crystal & case & method & remark & in-plane strain imposed via the basal lattice parameter (positive = tensile) [%] & in-plane lattice-mismatch strain via c (negative if compressive) [%] \\
\hline
rutile TiO2 with 2 La for Ti and 1 O vacancy in 8 formula units & lowest arrangement found, (110) film clamped to the lattice of SnO2, space group P1 & PBEsol & not checked against measurements; the rutile cell is probably only metastable; the rutile cell is partly reconstructed; for one orientation of the dopants; the film keeps a shear from its dopants' order & -5.77 & 6.65 \\